First-principles data

Compound; System; Theory; Remark; Adsorption energy of the intact molecule, negative when bound [eV]
hydroxylated monoclinic HfO2(-111), with 2.3 terminal OH and 2.3 bridging OH per nm²; (cyclopentadienyl)tris(dimethylamido)hafnium adsorbed, 1.31 nm² cell; optB88-vdW//r²SCAN+rVV10; not checked against measurements; -1.40
pristine Ru(0001); "bis(hexafluoroacetylacetonato)copper adsorbed on a full inhibitor layer of aniline (bound by aniline → C6H6N* + ½ H2; 1.9 per nm²), simulation cell cross-section 1.57 nm²"; r²SCAN+rVV10; not checked against measurements; -2.24
clean (100)-oriented TiN surface; (dimethylamino)dimethyl(octyl)silane adsorbed, simulation cell cross-section 1.78 nm²; rev-vdW-DF2//r²SCAN+rVV10; "not checked against measurements; crowded by its periodic images"; -1.55
pristine W(110); "MoCl5 adsorbed on a full inhibitor layer of acetone (bound by acetone → C3H5O* + ½ H2; 4.7 per nm²), less one molecule per cell,, simulation cell cross-section 1.48 nm²"; optB88-vdW//r²SCAN+rVV10; "not checked against measurements; the inhibitors move aside, over an unknown barrier"; -2.75
pristine Cu(111); "SiH3(NSi2H6) adsorbed on a full inhibitor layer of aniline (bound by aniline → C6H6N* + ½ H2; 5.4 per nm²), simulation cell cross-section 1.48 nm²"; optB88-vdW//r²SCAN+rVV10; not checked against measurements; -0.50
SiOCH model surface of methylated a-SiO₂ (2.8 Si-CH₃/nm², 1.4 OH/nm²); "N2H4 adsorbed on a full inhibitor layer of acetic acid (bound by AcOH + OH* → C2H3O2* + H2O; 0.7 per nm²), simulation cell cross-section 1.45 nm²"; ωB97M-V//r²SCAN+rVV10; "r2SCAN+rVV10 missed its lab check on layers' densities and losses; one patch of a glass that a learned potential made; the slab may have a lower form"; -0.48